Computed values

Within DFT-r2SCAN, the 96 O atoms in amorphous Ga-Zn oxide (Ga:Zn = 2:1) (defect-free, quenched sample 5) (remark: not checked against measurements; a learned potential made the glass) is found to have a width (standard deviation) of the distribution of initial-state 1s shifts over oxygen atoms of 0.34 eV, a lowest initial-state O 1s BE shift relative to the site average of -0.81 eV and a highest initial-state O 1s binding energy minus the mean for the same atoms of 0.90 eV.